Formula & Space group & System & Theory & Remark & Result \\
\hline
Ti2N2O & C2/m & on the lattice of Zr2N2O & hybrid DFT (HSE06) & - & theoretical minimum direct energy gap 2.182 eV \\
Sr5CaO6 & C2/m & -3% biaxial strain in the (010) plane & DD-RSH-CAM & - & theoretical minimum direct energy gap 6.266 eV \\
C$_{3}$H$_{5}$N$_{9}$ & P$\bar{1}$, no. 2 & - & HSE06+D3 & - & theoretical minimum direct energy gap 4.794 eV \\
strontium zirconate & Cmcm, no. 63 & applied [100]–[001] shear of +1.8% & DFT (PBEsol) & - & theoretical minimum direct energy gap 3.543 eV \\
iridium pernitride & P2$_{1}$/c, no. 14 & +1% uniaxial strain parallel to [010] & hybrid DFT (HSE06) & - & theoretical minimum direct energy gap 1.800 eV; directionally averaged hole effective mass (harmonic mean) 0.376 m0; strain energy 2.357 meV atom⁻¹; uniaxial stress (tension positive) 8.566 GPa \\
Ge$_{2}$MgSSe$_{2}$ & P$\bar{3}$m1, no. 164 & - & B1WC & - & theoretical minimum direct energy gap 0.984 eV \\
carbon diselenide & Pa$\bar{3}$, no. 205 & - & DD-r²SCANH & - & theoretical minimum direct energy gap 4.255 eV \\
Sb$_{2}$TeO$_{6}$ & Cmce, no. 64 & - & DFT (r2SCAN) & doubtful: it relaxed to a cell whose proportions differ from the given one's by over 8% & theoretical minimum direct energy gap 1.618 eV \\